Computed values

crystal	space group	system	functional	ionization potential [eV]
Sn3S4Se2	C2/m	free-standing 2D crystal, 2-layer-thick film	HSE06@PBE	6.62